Simulation summary

LiRuO3 (P21/m, no. 11) was studied in TPSS, where its calculated bandgap equals 0.0 eV.